Computed values

- amorphous GaZnO_x (Ga/Zn = 1/1), defect-free quenched configuration #6: HSE06 ΔSCF on r2SCAN geometries (remark: such values missed their lab check; a learned potential made the glass) change in the mean binding-energy difference O 1s less Ga 2p (relative to crystalline β-Ga2O3) -0.07 eV, change in the mean binding-energy difference O 1s less Zn 2p (relative to crystalline ZnO) -0.13 eV
- zincblende Si0.5Ge0.5, Y-for-Si substitution, an ordered alloy, charge 0, spin 1/2, about Cs symmetry, nucleus: Ge with 4 Si at 2.40 to 2.42 Å, 3.24 Å from the atom with the most spin: HSE (remark: sensitive to the k-mesh) net spin on the atom (in its Voronoi cell) 0.024 electrons, net s spin on the atom (in its PAW sphere) 0.003 electrons, net p spin on the atom (in its PAW sphere) 0.005 electrons, net d spin on the atom (in its PAW sphere) 0.004 electrons
- reaction CH3CH(CH3)OH* → CH3CH(CH2)OH* + H* on Ru(0001) precovered with 1.3 COD per nm², 1.59 nm² cell, cod: 1,5-cyclooctadiene: r2SCAN+rVV10//rev-vdW-DF2 (remark: the same calculation in rev-vdW-DF2 missed its lab check on clean surfaces' barriers; any barrier to entering the layer is left out) energy of the transition state relative to the gas-phase reactant -0.20 eV
- MFM capacitor at 0 V (ferroelectric: Pca21 Hf0.5Zr0.5O2 (111), both electrodes: Rh (111)), 6 cation planes thick, ordered alloy, fcc Rh strained to fit the film, abrupt single-domain model, polarization counted from cubic fluorite, with 1/2 O added for each outermost cation at its top interface, polarized away from the top interface: HSE06 band edges on the r2SCAN+rVV10 line-up (remark: this method missed its lab check) electron barrier (interface that the polarization points away from) 3.08 eV, electron barrier (interface that the polarization points toward) 2.65 eV, hole barrier (interface that the polarization points away from) 2.65 eV, hole barrier (interface that the polarization points toward) 3.08 eV
- HfS2 in space group P-3m1 doped to 1.7×10²¹ cm⁻³ with Cl on the S sublattice (5.56% of sites), periodically doped bulk layered solid, neutral dopants, cell held at the pristine r2SCAN+rVV10 size and shape, no spin-orbit interaction: r2SCAN on r2SCAN+rVV10 geometries (remark: not checked against measurements) dopant scattering potential for electrons (rms matrix element times cell volume, between states 0.76 Å⁻¹ apart and 0.17 eV from the band edge) 17 eV Å³
- substitutional H at a site 2.3 Å below the Pd(111) surface, H against the vacancy wall, formation of the vacancy counted: BEEF-vdW on rescaled rev-vdW-DF2 geometries (remark: the same calculation in rev-vdW-DF2 missed its lab check on pure metals) substitution energy (H taken from gaseous ½ H2, Pd returned to solid Pd) 0.91 eV, segregation energy (from the like site 4.5 Å deep, negative if this site is favored) -0.13 eV
- gaseous Co(acac)(C2H4), name: (acetylacetonato)(ethylene)cobalt: ωB97X-D3(BJ) Hirshfeld charge on the Co atom 0.29 e, Hirshfeld charge on the acetylacetonato ligand -0.26 e, Hirshfeld charge on the ethylene ligand -0.03 e, Hirshfeld spin population on the Co atom 2.04, Hirshfeld spin population on the acetylacetonato ligand 0.07, Hirshfeld spin population on the ethylene ligand -0.11
- baddeleyite (zirconium oxide), Sr-for-Zr substitution, total magnetic moment 0 μB for q = 0 and 1 μB for q = -1, metastable configuration at q = 0: HSE (remark: one charge is never the lowest (negative U); the carrier changes its orbital on the way; from an extrapolated curve; such barriers missed their lab check, and real ones can be far lower) classical capture barrier from the configuration-coordinate curves (electron capture at charge 0) 0.00 eV, Marcus capture barrier (electron capture at charge 0) 0.04 eV
- the reaction BCl3* → BCl2* + Cl* on Rh(100): harmonic transition-state theory on rev-vdW-DF2 (remark: this method missed its lab check on barriers) log10 of the forward rate constant in s⁻¹ (200 °C) 12.5, log10 of the forward rate constant in s⁻¹ (300 °C) 12.5, log10 of the forward rate constant in s⁻¹ (400 °C) 12.6, log10 of the backward rate constant in s⁻¹ (300 °C, per site at unit coverages) 3.3, log10 of the reaction probability per collision from the gas (300 °C) 0.0
- polar orthorhombic (Pca21) HfO2 with Er on 6.25% of the cation sites and compensating vacancies on 1.56% of the O sites, lattice-matched to the polar phase's (111) plane under -2% biaxial strain, own minimum-energy orientation, cation disorder from a single Hf30Er2O63 SQS: r2SCAN+rVV10 (remark: not checked against measurements) shortest edge of the pseudocubic cell 5.008 Å, middle edge of the pseudocubic cell 5.039 Å, longest edge of the pseudocubic cell 5.195 Å
- amorphous GaZnO_x (Ga/Zn = 5/1), O atom (bonded to 2 Ga and 1 Zn; 3.34 Å from the defect) at interstitial H (charge -1; as a hydroxyl; nearest metals Ga at 2.4 Å, Ga at 2.6 Å, Zn at 2.6 Å, Ga at 2.7 Å and Zn at 2.9 Å): LAK on r2SCAN geometries (remark: such values missed their lab check; a learned potential made the glass; metals trap two of the electrons; includes a lasting rearrangement of the glass) quadrupole coupling C_Q of ¹⁷O 5.23 MHz
- C vacancy near the interface of SiO2 on the (1-100) face of 4H-SiC, 4H-SiC region, 5.6 Å from interface no. 2, 4 Si in the site's first coordination shell: HSE (remark: one site in one model; this method missed its lab check) transition level above valence band of amorphous SiO2 (+1/0) 4.17 eV, transition level below conduction band of amorphous SiO2 (+1/0) 3.30 eV, transition level above valence band of 4H-SiC (0/-1) 2.65 eV, transition level below conduction band of 4H-SiC (0/-1) 0.49 eV, transition level above valence band of amorphous SiO2 (0/-1) 5.14 eV, transition level below conduction band of amorphous SiO2 (0/-1) 2.34 eV
- rutile germanium oxide (P42/mnm), S hopping between interstitial positions, path: the lowest for long-range travel along one line, charge 0: HSE (remark: a rival form or path lies close; not checked against measurements) lowest principal value of the saddle's elastic dipole less the ground state's orientation average (positive if it expands the crystal) -8.2 eV, middle principal value of the saddle's elastic dipole less the ground state's orientation average (positive if it expands the crystal) -2.8 eV, highest principal value of the saddle's elastic dipole less the ground state's orientation average (positive if it expands the crystal) 8.8 eV
- gallium(III) nitride (GaN), defect pair of an As-for-N substitution and a Fe-for-Ga substitution, charge 0, spin 5/2, about C3v symmetry, nucleus: Ga with 4 N at 1.94 to 1.97 Å, 4.71 Å from the atom with the most spin: HSE (remark: the isotropic part lacks core polarization) principal ⁶⁹Ga hyperfine value (smallest in size) 3.03 MHz, principal ⁶⁹Ga hyperfine value (middle in size) 3.03 MHz, principal ⁶⁹Ga hyperfine value (largest in size) 4.70 MHz
- amorphous In-Ga-Zn oxide (In:Ga:Zn = 1:1:2), O atom (bonded to 2 In and 1 Ga at 1.81 to 2.13 Å), defect-free, quenched sample 7: r²SCAN (remark: such values missed their lab check; a learned potential made the glass) quadrupole coupling C_Q of ¹⁷O 4.36 MHz, field-gradient asymmetry η 0.68
- alpha-aluminium oxide (R-3c), W-for-Al substitution, total magnetic moment 0 μB for q = -3 and 1 μB for q = -4: HSE (remark: one charge is never the lowest (negative U); an unsure charge correction; a lower state was found) mass-weighted displacement ΔQ between the charge states (-3/-4) 9.64 amu^½ Å, largest displacement of an atom between the charge states (-3/-4) 1.27 Å